According to rev-vdW-DF2, the reaction Sc(Me-amd)Cp2* → ScCp2* + Me-amd* on Al/Sc-terminated Al3Sc(111) precovered with 6.9 CH3 per nm² (2.03 nm² cell, Me-amd: N,N'-dimethylacetamidinate) (remark: the layer rearranges into a higher form than its reference, and a lower one may exist; DFT didn't follow the whole path) has a Sc-N separation at the saddle point for the dissociating bond of 3.66 angstrom, a magnitude of the TS imaginary frequency with the slab atoms held fixed of 54 cm^-1, a net Bader charge of the adsorbate at the transition state of -0.51 e and a zero-point energy correction to the forward activation energy of -0.03 eV.